Relaxed structures from a DFT study of In on Ga's site next to Si on Ga's site in Ga2O3 (C2/m); at a 6-fold site of Ga and a 4-fold site of Ga

They can include metastable forms, forms that only their symmetry keeps from distorting, and reference structures, such as a clean host or a free molecule. Many lattices were held, and may come from another functional. Learned potentials proposed many of the starting structures, and made any amorphous part.

A supercell with the defect (30 Ga, 1 In, 48 O and 1 Si atoms, charge +1), relaxed in r2SCAN:
80
Lattice="-7.5171 -1.5199 5.6388 -6.1283 7.5996 -0.0022 -4.7395 -7.5996 -5.6432" pbc="T T T"
O -8.844 -3.047 -5.319
Ga -6.928 -6.068 -4.573
Ga -6.943 -3.047 -4.62
O -5.032 -6.078 -4.261
O -11.162 -1.531 -4.242
Ga -4.052 -4.551 -3.989
Ga -10.15 -3.039 -3.978
Ga -10.179 -0.004 -3.982
O -7.328 -1.519 -3.466
O -7.34 -7.596 -3.424
O -7.298 -4.541 -3.438
O -3.534 -1.643 -2.274
O -9.674 -6.085 -2.196
O -9.663 -3.034 -2.21
O -9.687 -0.015 -2.216
O -9.724 3.03 -2.219
Ga -6.829 -4.536 -1.664
Ga -12.95 -3.041 -1.662
Ga -6.921 -1.511 -1.69
Ga -12.985 0.008 -1.655
Si -6.892 1.547 -1.705
O -6.063 0.153 -1.467
O -11.947 -4.563 -1.409
O -5.858 -2.987 -1.378
O -11.98 1.526 -1.379
O -5.947 2.876 -1.44
O -11.977 -1.508 -1.346
Ga -10.043 -4.555 -1.058
Ga -10.064 -1.521 -1.057
In -3.95 0.012 -1.083
Ga -10.065 1.509 -1.085
Ga -10.059 -7.593 -1.027
Ga -3.937 -3.078 -1.046
O -8.079 1.557 -0.551
O -8.167 -4.549 -0.355
O -14.291 -3.034 -0.359
O -8.178 -1.513 -0.332
O -14.291 -0.003 -0.293
O -1.94 -0.005 -0.287
O -8.159 4.544 -0.348
O -10.222 -3.031 0.333
O -10.18 0.032 0.328
O -10.201 2.999 0.341
O -10.212 -6.085 0.366
O -4.094 -1.604 0.385
O -16.344 -1.504 0.368
O -4.088 1.62 0.383
Ga -14.458 -1.526 1.042
Ga -14.467 1.542 1.036
Ga -8.318 3.074 1.039
Ga -8.339 -3.048 1.055
Ga -8.313 -0.043 1.063
Ga -8.324 6.079 1.07
O -12.565 -4.562 1.326
O -6.389 -0.006 1.314
O -6.414 3.051 1.345
O -6.431 -3.045 1.38
O -12.552 -1.5 1.436
O -12.574 1.534 1.351
Ga -11.566 -3.056 1.614
Ga -11.543 0.038 1.603
Ga -11.554 3.04 1.642
Ga -5.425 -1.537 1.689
Ga -5.433 1.532 1.684
O -8.62 1.519 2.136
O -8.697 -4.57 2.206
O -8.694 -1.534 2.23
O -8.704 4.558 2.216
O -14.823 0.026 2.343
O -11.008 0.144 3.35
O -11.11 3.043 3.424
O -11.082 6.088 3.456
Ga -8.216 1.518 3.945
Ga -8.175 -1.544 3.999
Ga -14.369 3.007 3.973
O -7.21 0.003 4.237
O -13.343 4.508 4.272
Ga -11.417 1.548 4.592
Ga -11.434 4.562 4.592
O -9.533 1.53 5.268

A supercell with the defect (30 Ga, 1 In, 48 O and 1 Si atoms, charge +1), relaxed in HSE06:
80
Lattice="-7.5171 -1.5199 5.6388 -6.1283 7.5996 -0.0022 -4.7395 -7.5996 -5.6432" pbc="T T T"
O -8.84 -3.05 -5.311
Ga -6.921 -6.069 -4.566
Ga -6.937 -3.047 -4.617
O -5.024 -6.078 -4.263
O -11.154 -1.529 -4.249
Ga -4.055 -4.55 -3.991
Ga -10.155 -3.039 -3.983
Ga -10.18 -0.003 -3.984
O -7.306 -1.519 -3.464
O -7.313 -7.595 -3.418
O -7.273 -4.542 -3.436
O -3.564 -1.636 -2.273
O -9.701 -6.085 -2.2
O -9.687 -3.033 -2.214
O -9.712 -0.013 -2.216
O -9.75 3.033 -2.219
Ga -6.824 -4.535 -1.662
Ga -12.945 -3.04 -1.658
Ga -6.917 -1.507 -1.688
Si -6.89 1.548 -1.707
Ga -6.853 4.525 -1.666
Ga -12.975 0.009 -1.649
O -6.063 0.154 -1.465
O -11.952 -4.562 -1.402
O -5.866 -2.985 -1.371
O -11.985 1.528 -1.374
O -5.952 2.878 -1.439
O -11.98 -1.509 -1.344
Ga -10.046 -4.554 -1.062
Ga -10.066 -1.521 -1.059
In -3.948 0.015 -1.073
Ga -10.067 1.511 -1.087
Ga -10.061 -7.594 -1.031
Ga -3.941 -3.075 -1.049
O -8.082 1.559 -0.564
O -8.17 -4.549 -0.366
O -14.294 -3.036 -0.369
O -8.164 4.543 -0.356
O -8.181 -1.511 -0.341
O -14.294 -0.004 -0.303
O -1.939 -0.005 -0.293
O -10.219 -3.031 0.342
O -10.179 0.034 0.339
O -10.21 -6.086 0.374
O -4.09 -1.599 0.396
O -16.342 -1.506 0.375
O -4.084 1.617 0.392
O -10.199 3.001 0.351
Ga -14.455 -1.529 1.038
Ga -14.465 1.543 1.033
Ga -8.316 3.077 1.044
Ga -8.336 -3.05 1.057
Ga -8.313 -0.047 1.071
Ga -8.318 6.081 1.075
O -12.558 -4.562 1.322
O -6.385 -0.008 1.313
O -12.571 1.532 1.343
O -6.41 3.052 1.342
O -6.426 -3.047 1.375
O -12.547 -1.501 1.422
Ga -11.57 -3.055 1.613
Ga -11.549 0.037 1.603
Ga -11.561 3.037 1.64
Ga -5.432 -1.539 1.686
Ga -5.441 1.532 1.678
O -8.598 1.518 2.138
O -8.678 -4.57 2.206
O -8.671 -1.537 2.233
O -8.679 4.56 2.219
O -14.81 0.024 2.341
O -11.034 0.14 3.351
O -11.133 3.04 3.422
O -11.108 6.084 3.454
Ga -8.205 1.518 3.947
Ga -8.168 -1.545 4.004
O -7.215 0.001 4.244
O -13.351 4.504 4.275
Ga -11.41 1.547 4.59
Ga -11.44 4.558 4.589
O -9.531 1.531 5.259

A supercell with the defect (30 Ga, 1 In, 48 O and 1 Si atoms, charge +1), relaxed in PBEsol:
80
Lattice="-7.5171 -1.5199 5.6388 -6.1283 7.5996 -0.0022 -4.7395 -7.5996 -5.6432" pbc="T T T"
O -8.845 -3.047 -5.319
Ga -6.926 -6.069 -4.569
Ga -6.942 -3.047 -4.616
O -5.028 -6.078 -4.26
O -11.159 -1.53 -4.24
Ga -4.052 -4.551 -3.987
Ga -10.151 -3.039 -3.977
Ga -10.177 -0.004 -3.981
O -7.335 -1.519 -3.467
O -7.346 -7.596 -3.423
O -7.305 -4.542 -3.438
O -3.522 -1.643 -2.274
O -9.669 -6.084 -2.196
O -9.657 -3.033 -2.211
O -9.679 -0.013 -2.216
O -9.716 3.03 -2.218
Ga -6.83 -4.535 -1.666
Ga -12.95 -3.041 -1.663
Ga -6.924 -1.512 -1.692
Ga -12.983 0.008 -1.656
Si -6.896 1.547 -1.706
O -6.061 0.146 -1.465
O -11.949 -4.563 -1.41
O -5.86 -2.987 -1.381
O -11.983 1.527 -1.382
O -5.944 2.883 -1.44
O -11.979 -1.508 -1.345
Ga -10.045 -4.554 -1.061
Ga -10.065 -1.52 -1.06
In -3.947 0.012 -1.083
Ga -10.069 1.51 -1.087
Ga -10.06 -7.593 -1.032
Ga -3.939 -3.077 -1.049
O -8.084 1.557 -0.539
O -8.166 -4.549 -0.355
O -14.29 -3.035 -0.359
O -8.178 -1.513 -0.331
O -14.291 -0.003 -0.295
O -1.937 -0.005 -0.285
O -8.16 4.545 -0.346
O -10.222 -3.032 0.332
O -10.183 0.031 0.328
O -10.203 3 0.34
O -10.213 -6.085 0.364
O -4.094 -1.604 0.385
O -16.345 -1.505 0.365
O -4.088 1.619 0.384
Ga -14.456 -1.528 1.04
Ga -14.466 1.542 1.034
Ga -8.318 3.074 1.045
Ga -8.338 -3.048 1.058
Ga -8.313 -0.041 1.068
Ga -8.322 6.079 1.074
O -12.562 -4.563 1.327
O -6.387 -0.006 1.315
O -12.571 1.533 1.35
O -6.412 3.051 1.346
O -6.429 -3.044 1.379
O -12.549 -1.502 1.438
Ga -11.565 -3.056 1.616
Ga -11.543 0.037 1.605
Ga -11.556 3.039 1.643
Ga -5.427 -1.537 1.69
Ga -5.435 1.532 1.685
O -8.628 1.519 2.138
O -8.703 -4.571 2.204
O -8.701 -1.534 2.229
O -8.711 4.559 2.217
O -14.83 0.024 2.333
O -10.999 0.144 3.35
O -11.104 3.044 3.424
O -11.077 6.087 3.455
Ga -8.214 1.518 3.945
Ga -8.175 -1.544 3.997
Ga -14.373 3.008 3.971
O -7.212 0.002 4.234
O -13.348 4.507 4.27
Ga -11.415 1.548 4.589
Ga -11.438 4.562 4.589
O -9.532 1.529 5.269

A supercell with the defect (30 Ga, 1 In, 48 O and 1 Si atoms, charge +1), relaxed in RPBE:
80
Lattice="-7.5171 -1.5199 5.6388 -6.1283 7.5996 -0.0022 -4.7395 -7.5996 -5.6432" pbc="T T T"
O -8.859 -3.046 -5.334
Ga -6.941 -6.069 -4.566
Ga -6.954 -3.047 -4.61
O -5.04 -6.078 -4.247
O -11.171 -1.533 -4.222
Ga -4.049 -4.551 -3.986
Ga -10.145 -3.04 -3.973
Ga -10.177 -0.005 -3.981
O -7.385 -1.519 -3.462
O -7.397 -7.596 -3.422
O -7.358 -4.542 -3.433
O -3.466 -1.647 -2.282
O -9.617 -6.085 -2.2
O -9.61 -3.033 -2.215
O -9.633 -0.014 -2.224
O -9.667 3.029 -2.226
Ga -6.837 -4.533 -1.67
Ga -12.955 -3.042 -1.667
Ga -6.932 -1.512 -1.694
Ga -12.995 0.009 -1.662
Si -6.896 1.545 -1.701
O -6.056 0.149 -1.468
O -11.942 -4.565 -1.422
O -5.851 -2.984 -1.398
O -11.976 -1.506 -1.353
O -11.978 1.527 -1.395
O -5.935 2.875 -1.45
Ga -10.036 -4.555 -1.066
Ga -3.93 -3.077 -1.058
Ga -10.06 -1.52 -1.068
In -3.941 0.01 -1.103
Ga -10.061 1.509 -1.098
Ga -10.052 -7.592 -1.037
O -8.068 1.555 -0.525
O -8.155 -4.548 -0.342
O -14.279 -3.034 -0.345
O -8.169 -1.515 -0.319
O -14.28 -0.003 -0.279
O -1.932 -0.005 -0.279
O -8.148 4.546 -0.334
O -10.233 -3.033 0.32
O -10.191 0.031 0.314
O -10.211 3 0.325
O -10.222 -6.085 0.356
O -4.106 -1.602 0.368
O -16.355 -1.503 0.355
O -4.101 1.616 0.367
Ga -14.471 1.542 1.046
Ga -8.325 3.072 1.049
Ga -8.347 -3.046 1.066
Ga -14.463 -1.526 1.053
Ga -8.32 -0.036 1.07
Ga -8.335 6.079 1.078
O -12.573 -4.562 1.342
O -6.394 -0.003 1.325
O -6.435 -3.041 1.393
O -12.574 1.535 1.368
O -6.418 3.05 1.36
O -12.555 -1.503 1.467
Ga -11.559 -3.058 1.619
Ga -11.536 0.038 1.607
Ga -11.546 3.044 1.644
Ga -5.419 -1.533 1.693
Ga -5.426 1.531 1.69
O -8.674 1.522 2.141
O -8.744 -4.572 2.211
O -8.751 -1.531 2.234
O -8.761 4.557 2.222
O -14.862 0.024 2.35
O -10.945 0.144 3.342
O -11.052 3.045 3.417
O -11.025 6.091 3.45
Ga -8.225 1.517 3.942
Ga -8.182 -1.544 3.992
Ga -14.375 3.006 3.97
O -7.205 0.002 4.216
O -13.338 4.507 4.257
Ga -11.413 1.547 4.578
Ga -11.426 4.565 4.581
O -9.525 1.528 5.282
